Computed values

[r2SCAN+SOC] orthorhombic ScPdSi (Pnma), (001)-oriented surface, 7.5 Å thick film: work function = 3.43 eV
[PET-OMat-S (machine-learned potential)] orthorhombic InAl4AsP4 (Imm2): transverse speed of sound in a polycrystal = 3.642 km/s, elastic Debye temperature = 428.2 K
[DFT-LDA] tetragonal Mn2Pt9Sn (P4/mmm), neutral platinum monovacancy (site 4 of 4), 24 atoms/cell: density of states within about 0.4 eV of the Fermi level = 0.745 states/eV per atom, spin polarisation near the Fermi level = 29.44 %, net spin moment of the cell = 16.25 μB, largest spin moment on one atom = 3.616 μB
[GGA-PBEsol] monoclinic Ag4ZnIn2 (C2/m), (100)-oriented surface, 11.9 Å thick film: surface energy = 0.84 J/m²
[r²SCAN] monoclinic MgCo2V2O8 (C2/m), germanium atom occupying a vanadium lattice site, 1 in every 4 substituted: substitution energy = 3.59 eV
[r²SCAN] monoclinic InGa5Al4P6Sb4 (C2) (remark: doubtful): mean electron mass = 0.22 electron masses
[HSE] triclinic TiV7O16 (P1) (remark: doubtful: it includes the strain energy of another functional's geometry): energy of mixing from TiO2 and VO2 in the Pbca structure = 2.988 meV/atom
[r²SCAN] trigonal Ba2Sr7 (P-3m1), neutral strontium monovacancy (next to 3 Ba and 5 Sr), 36-atom supercell, Ba-rich conditions: defect formation energy = 0.94 eV
[GGA-PBEsol] orthorhombic CdHg2Zn2Se5 (Imm2): bulk modulus = 56 GPa
[HSE] NbCrS5 (P21/m), sheet, 1 layer (remark: doubtful: it includes the strain energy of another functional's geometry): energy of formation = -0.86 eV per atom
[r²SCAN] rhombohedral Nb2Mn3Ge (R-3m), tantalum atom occupying a niobium lattice site, doped with 12.5% tantalum: density of states within about 0.4 eV of the Fermi level = 0.788 states/eV per atom, spin polarisation near the Fermi level = 5.32 %, net spin moment of the cell = 18.21 μB, largest spin moment on one atom = 2.142 μB
[SCAN+rVV10] trigonal Ag5Al (P-3m1), (11-20)-oriented surface, 8.7 Å thick film (remark: doubtful: it includes the strain energy of another functional's geometry): surface energy = 1.32 J/m²
[PBEsol+DMFT] WTiO4 (P21212), (100) surface, 9.3 Å film: largest lasting moment of a d shell in the paramagnet = 0.102 μB, largest instantaneous moment of a d shell = 1.240 μB
[r²SCAN] rhombohedral CdZn2S2Se (R3m), neutral selenium monovacancy, 24 atoms/cell: mean outward shift of the defect site's first shell of neighbours = -0.275 Å, largest shift of a host atom = 0.545 Å
[HSE] orthorhombic Ga3Al2P4Sb (Imm2), (010)-oriented surface, 7.9 Å thick film: theoretical smallest direct gap = 1.569 eV
[HSE] orthorhombic W4Mo3CrC8 (Amm2), neutral molybdenum monovacancy (site 3 of 3), 32-atom supercell, referenced to the pure elements (remark: doubtful: it includes the strain energy of another functional's geometry): defect formation energy = 6.77 eV